DFT results

Calculations on InGaO3 (space group R-3, rhombohedral) with r2SCAN yield a bulk modulus of 202 GPa. With PET-MAD, on structures that it relaxed and DFT didn't, we obtain for ScCoSi(101) (space group Pnma, orthorhombic) (remark: on (101), next to Co, Sc and Si) a barrier to splitting gaseous N2 by a learned potential, which relaxed the structures of 0.71 eV and an energy of N2's fragments side by side by a learned potential, which relaxed the structures of -0.03 eV. Calculations on Sc2AsP(100) (space group Fd-3m, cubic) with BEEF-vdW, on RPBE's structures yield an adsorption energy of O by BEEF-vdW of -0.12 eV. With HSEsol, we obtain for SrCaZrTiN4 (space group P4mm) an energy of formation of -1.52 eV per atom. With r2SCAN, we obtain for NiPtCuIn (space group Pmmm, orthorhombic) a bulk modulus of 175 GPa. With r2SCAN+rVV10, we obtain for HgZn2BeTe4 (space group I-42m, tetragonal) a net moment of 0.00 μB per atom. With r2SCAN, we obtain for Zr11Ge5O32 (space group P-4, tetragonal) a bulk modulus of 217 GPa. Calculations on interstitial Na in Na2CaAl2SiO4(PO4)2 (space group I41/acd) with r2SCAN yield a binding energy of one added Na atom of -4.79 eV, a voltage for one added Na atom of -4.79 V, a volume that one added Na atom takes up of 15.9 Å³, a change of the cell's net moment with one Na atom added of 0.00 μB and a voltage at which the first Na enters of -4.79 V. With r2SCAN, we obtain for TiPt2Cd(112) (space group I4/mmm, tetragonal) (remark: on (112), next to Pt and Ti) an energy of H2's fragments side by side in r2SCAN of -0.46 eV. With r2SCAN, we obtain for NaTiVO4 (space group Pnma) an energy of formation of -2.83 eV per atom. With r2SCAN, we obtain for KTi12Sn2Bi4Sb8 (space group P6/mmm, hexagonal) a volume of 24.6 Å³ per atom. Calculations on AcTh3Ru4 (space group Pm) with r2SCAN yield an energy of formation of -0.35 eV per atom.